Calculated properties

GGA-PBEsol gives the band of the O-H stretch of hydrogen-bonded OH bonded to two Hf (2 modes per cell) at the reacting site before the step O-H* + SiCl4 → O-SiCl3* + HCl on hydroxylated monoclinic HfO2(-111) slab carrying 2.3 bridging and 2.3 terminal OH groups per square nanometer (simulation cell of 1.3 nm²) a bond length averaged over the stretching bonds of 1.030 Å.